DFT results

Ge3Si5 (space group R3m), Al substituting for Ge (site 2 of 3), 1 in 12 by r2SCAN → calculated widest band gap in the vicinity of the Fermi level 0.470 eV, calculated energy of the lowest unoccupied state relative to the highest occupied state 0.000 eV
(100)-oriented rocksalt GeTe surface, 12.0 Å film by LDA → calculated VBM–CBM gap 0.39 eV; vs experiment: bulk GeTe (R3m): optical gap = 0.8 eV (crystalline, approximate absorption edge, probably Burstein-shifted above the true gap)
CoAuSi2 (space group Pmn21), neutral missing Si atom (v_Si) (site 2 of 2), 32-atom cell by PBEsol → mean outward relaxation of the nearest neighbours around the defect -0.057 Å, largest displacement magnitude among host-lattice atoms 0.419 Å
BiSI (space group Pnma), neutral missing S atom (v_S), 24-atom cell, from the pure elements by AM05 (remark: doubtful: it includes the strain energy of another functional's geometry) → defect formation enthalpy ΔH_f 1.21 eV
Bi2S3, S-site Sb (Sb_S) (3-fold site) in a sheet, 1 in 18 by PBEsol → total spin magnetic moment of the cell 1 μ_B, highest spin moment of any atom 0.289 μ_B
LaLuTaAsO8 (space group Cm) by revPBE → atomic volume 13.1 Å³ per atom
(11-20)-oriented ordered HgSe0.5Te0.5 surface (space group P3m1), 8.8 Å film by LDA → surface energy 0.21 J m-2
Mg2CdZn3Se6 (space group P31m) by PBE+D3(BJ)+U → electron effective mass m* 0.14 m0
BiSbSeTe2 (space group R3m) by PBE+D3(BJ) → lowest ω_opt(Γ) (< 0 if imaginary) 45.40 1/cm
(110)-oriented HfW surface (space group Pm-3m), 7.0 Å film by MACE-MPA-0 (machine-learned potential) → surface energy 2.27 J m-2
monoclinic In2Ge2O7 by HSE06@PBE → calculated VBM–CBM gap 3.76 eV; vs experiment: band gap = 4.43 eV
ordered PtS0.5Se1.5 (space group P2/m), two-dimensional structure, 1 layer by PBE+D3(BJ) → formation enthalpy -0.31 eV atom⁻¹
AlN (space group F-43m), (110) surface, 12.4 Å film by PBE0@PBE → IP 6.97 eV; vs experiment: AlN (P63mc): ionisation energy = 9.5 eV (air-exposed epitaxial film, unchanged after sputter and anneal, synchrotron ARUPS)
BiInS3, two-dimensional structure by HSE06@PBE → calculated widest band gap in the vicinity of the Fermi level 2.138 eV, calculated energy of the lowest unoccupied state relative to the highest occupied state 2.138 eV
(111)-oriented Mn surface (space group Fm-3m), 18.2 Å film by revPBE (remark: doubtful) → WF 4.92 eV; vs experiment: Mn (bcc): work function = 4.1 eV
CsCu2Br3 (space group Cmcm), neutral missing Cs atom (v_Cs), 24-atom cell by PBE → total spin magnetic moment of the cell 1 μ_B, highest spin moment of any atom 0.092 μ_B